DFT results

Formula & Symmetry & System & Functional & Remark & Electron band mass [mₑ] \\
\hline
Al2B4As3PSb2 & Cm & - & r2SCAN & doubtful & 0.17 \\
monoclinic KRbSn2SO2 & C2/m & - & TASK & - & 0.22 \\
tetragonal V4CrTe4 & I4/m & - & r2SCAN & - & 1.00 \\
monoclinic CdGePAs & Cc & - & PBEsol & doubtful: the gap is so narrow that the bands may be inverted & 0.03 \\
Li2CdSiTe4 & I-42m & - & rMS-RPBEl & - & 0.18 \\
Ag2HgSiS4 & Pmn21 & - & r2SCAN & - & 0.20 \\
Mg2ZnHg7S6Se4 & C2 & - & N12 & - & 0.05 \\
monoclinic Mg3HfTiMnN6 & C2 & - & HSE12 & doubtful & 0.44 \\
monoclinic AuAsO4 & C2/c & - & N12 & doubtful: it relaxed to a cell whose proportions differ from the given one's by over 8% & 2.33 \\
monoclinic BeTlBr3 & C2/m & - & PBEsol & - & 0.49 \\
monoclinic AgCrP2S6 & P2/c & two-dimensional structure, 1L & r2SCAN & not the ground state & 1.26 \\
monoclinic Sc2Ga3AlN6 & C2/m & - & PBEsol & - & 0.57 \\